compound	space group	system	theory	remark	result
HfNi5	Cmmm	-3% biaxial strain in the (100) plane	LDA	doubtful: the average over energy may be far from the value at the Fermi level itself, and can even change the other way	density of states N(E) averaged over approximately EF ± 0.2 eV 0.944 states/eV per atom
CaNiLiGa	R3m, rhombohedral	-	r²SCAN	-	density of states N(E) averaged over approximately EF ± 0.2 eV 0.595 states/eV per atom
C15 Laves phase TaV2	-	under uniaxial strain of -3% in the [110] direction	HSE	-	density of states N(E) averaged over approximately EF ± 0.2 eV 0.941 states/eV per atom; tension-positive uniaxial stress -2.210 GPa
MoVN	P3m1	-	WC	-	density of states N(E) averaged over approximately EF ± 0.2 eV 0.690 states/eV per atom; average vF 4.702 10⁵ m/s